Computed values

According to rVV10, Cl substituting for Se (site 4 of 6) in Pt5Se6Te4 (space group P3m1) (1 in 18) has an energy of substitution of 0.00 eV.
According to r2SCAN+rVV10, Zr_Ti in hexagonal TiIrGe (space group P6_3/mmc, hexagonal) (1 in 12) has an energy of substitution of -0.06 eV.
According to PET-OMAD-S (machine-learned potential), monoclinic K4Pt2Te3Se (space group Cm, monoclinic) has a v_t (polycrystal) of 1.389 km s⁻¹ and a θ_D from the mean sound velocity of 147.9 K.
According to DFT-r2SCAN, trigonal CrFe3Sb4(10-10) surface (space group P-3m1, trigonal) (10.2 Å film) has an average DOS within approximately ±0.2 eV of the Fermi level of 0.631 states/eV per atom, a spin polarization near the Fermi level of -22.88 % and a largest local magnetic moment (spin contribution) of 3.421 μB.
At the DFT-r2SCAN level, Cs2RbCr3Se6 (space group Cm) (remark: doubtful) shows a CBM effective mass of 0.50 m_0.
According to DFT-PBEsol, trigonal CoNiW2P4 (space group P-3m1, trigonal) has an elastic stiffness c33 of 427.3 GPa, an elastic stiffness c44 of 172.9 GPa, a VRH Poisson's ratio of 0.259, a polycrystalline longitudinal sound velocity of 6.464 km s⁻¹, a v_t (polycrystal) of 3.686 km s⁻¹ and a θ_D from the mean sound velocity of 518.5 K.
According to DFT-r2SCAN, Li_Ga in tetragonal TaMn2Ga (space group P4/mmm, tetragonal) (1 in 8) has an energy of substitution of 1.34 eV.
At the DFT-HSE06 level, Hg_Cd in tetragonal Mg2CdZnS4 (space group I-42m, tetragonal) (1 in 5) shows a lattice parameter along the a axis of 5.681 Å, a length of lattice vector c of 11.22 Å, a mean dopant–neighbour distance over the 4 closest atoms of 2.562 Å and a ΔV/V (per-atom volumes) of 0.065 %.
According to DFT-HSE06, cubic Mg2SiO4 (space group Fd-3m, cubic) has a directionally averaged hole effective mass (harmonic mean) of 2.664 m_0.
At the DFT-HSE06 level, rhombohedral BaNiCu2 (space group R3m, rhombohedral) (remark: doubtful: it includes the strain energy of another functional's geometry) shows a ΔE_f of 0.01 eV/atom.
At the DFT-PBEsol level, monoclinic Ag3MnF7 (space group Cm, monoclinic) shows a total magnetic moment per atom of 0.27 μB/atom.
At the RS-DDH level, orthorhombic TlPbBr3 (space group Cmcm, orthorhombic) shows a calculated maximum bandgap in the neighbourhood of the Fermi energy of 3.900 eV and a calculated energy of the lowest unoccupied state relative to the highest occupied state of 3.900 eV.
According to DFT-r2SCAN, Y_Sr in monoclinic SrPt4P6 (space group C2/c, monoclinic) (1 in 4) has a calculated maximum bandgap in the neighbourhood of the Fermi energy of 0.398 eV and a calculated energy of the lowest unoccupied state relative to the highest occupied state of 0.000 eV.
At the DFT-PBEsol level, Eu_Ba (site 2 of 2) in trigonal Ba3Hf2BiO9 (space group P-3, trigonal) (1 in 9) (remark: doubtful: the cells may be in different spin or electronic states, so their differences needn't come from the stated change) shows an energy of substitution of -0.17 eV.
At the DFT-r2SCAN level, trigonal NiAl5 (space group P-3m1, trigonal) shows a lattice parameter along the a axis of 2.800 Å, a length of lattice vector c of 12.99 Å, a D_calc of 3.646 g/cm³, a mean NN distance of 2.629 Å and a smallest interatomic separation of 2.458 Å.
According to DFT (LDA), tetragonal AgBiSTe(1 0 0) surface (space group P4/nmm, tetragonal) (9.4 Å film) has a calculated direct band gap of 0.505 eV.